Calculated properties

crystal & symmetry & functional & formation energy [eV per atom] \\
\hline
KCu$_2$Mo$_2$Cl$_9$ & R32, #155 & r²SCAN & -1.18 \\
Sc$_4$Ni$_5$Ga$_3$ & Pm, #6 & PBE & -0.59 \\